- EuPtSb (Pnma), 121Sb nuclear gamma resonance (NGR) spectrum: r2SCAN quadrupole coupling (Sb) -3.67 mm/s, field gradient Vzz (Sb) 8.37 ×10²¹ V/m²
- Ba2FeSbSe5 (Pnma), 121Sb nuclear gamma resonance (NGR) spectrum: r2SCAN+rVV10 quadrupole coupling (Sb) 7.69 mm/s, field gradient Vzz (Sb) -17.5 ×10²¹ V/m², field gradient's asymmetry (Sb) 0.30